Calculated properties

Within r2SCAN, a Ga atom (bonded to 4 O; 2.57 Å from the defect) at interstitial H (charge +1; as a hydroxyl; nearest metals Ga at 2.5 Å, Ga at 2.6 Å, In at 2.6 Å, In at 2.7 Å and In at 2.7 Å) in amorphous InGaZnO4 (cooled at 3 K/ps) (remark: not checked against measurements; a learned potential made the glass; without the cell's charged background, about 0.2 eV higher per unit of positive charge; with the core hole its sign may differ) is found to have an initial-state Ga 1s binding-energy shift (relative to its element's mean in the defect-free film) of 0.17 eV and an initial-state Ga 1s binding-energy shift (relative to the same atom without the defect) of 0.00 eV.